Calculated properties

[EAM (force field)] MgAg2Cu (1 1 0) (Fm-3m), 6.7 Å film: surface formation energy = 0.75 J m⁻²
[HSE06 hybrid DFT] HfPd2Cu (1 0 0) (I4/mmm), 3.9 Å film (remark: doubtful: it includes the strain energy of another functional's geometry): surface formation energy = 1.96 J m⁻²
[DFT-LDA] BaRu2O8 (1 1 0) (C2/m), 14.1 Å film (remark: doubtful: it includes the strain energy of another functional's geometry): surface formation energy = 0.23 J m⁻²
[r2SCAN meta-GGA] SrPd2Ga (P63/mmc), (10-10) surface, 11.3 Å film: surface formation energy = 1.24 J m⁻²
[HSE06 hybrid DFT] Mg4Pd5Cu (1 0 1) (P4/mmm), 12.3 Å film (remark: doubtful: it includes the strain energy of another functional's geometry): surface formation energy = 1.51 J m⁻²
[TM] Ti3Fe2Pd (1 1 0) (P4/mmm), 10.1 Å film (remark: doubtful: it includes the strain energy of another functional's geometry): surface formation energy = 2.63 J m⁻²
[WC] Hg2SeTe (1 1 0) (I-42d), 9.0 Å film (remark: doubtful: it includes the strain energy of another functional's geometry): surface formation energy = 0.25 J m⁻²
[DFT (PBEsol)] K3In2Br5 (1 1 0) (I4/mmm), 9.8 Å film: surface formation energy = 0.10 J m⁻²
[r2SCAN meta-GGA] Ba2N2F (0 1 0) (C2/c), 4.1 Å film: surface formation energy = 0.66 J m⁻²
[BLYP] Y2Zn2Al (1 0 0) (P4/mbm), 13.8 Å film (remark: doubtful: it includes the strain energy of another functional's geometry): surface formation energy = 0.83 J m⁻²
[DFT-LDA] Heusler TiCo2Ge (1 1 0), 8.2 Å film (remark: doubtful: it includes the strain energy of another functional's geometry): surface formation energy = 2.12 J m⁻²
[HSE12s] Hf2Pt3Pd (P4mm), (110) surface, 7.2 Å film (remark: doubtful: it includes the strain energy of another functional's geometry): surface formation energy = 1.54 J m⁻²